First-principles data

With DFT-r2SCAN, we obtain for the Ga–H complex (Ga(Si)–H(i)) in 4H-silicon carbide (4H polytype, charge 0, C1 symmetry, local vibrational mode: the 2nd highest of 3, a bend or wag of H across its bond to C) a deuterium isotopic shift Δν in the harmonic approximation (D substituted for the defect H) of -322.0 cm⁻¹, a ν(H)/ν(D) (harmonic, H → D at the defect) of 1.323 and a harmonic wavenumber shift on replacing ¹²C with ¹³C at a neighboring site 1.10 Å from the defect H atom of -4.3 cm⁻¹. With DFT-r2SCAN, we obtain for the N–N complex (N(i)–N(i)) in baddeleyite-type hafnia (charge +2, at a 3-fold site of O, C1 symmetry, local vibrational mode: the 3rd highest of 4) (remark: its lab check passed, but had no case like this) a ¹⁴N → ¹⁵N isotope shift of the harmonic frequency with both defect N atoms substituted of -26.1 cm⁻¹ and a change in harmonic vibrational frequency on ¹⁸O labelling of one ¹⁶O lying 1.35 Å from the N of the defect of -10.7 cm⁻¹.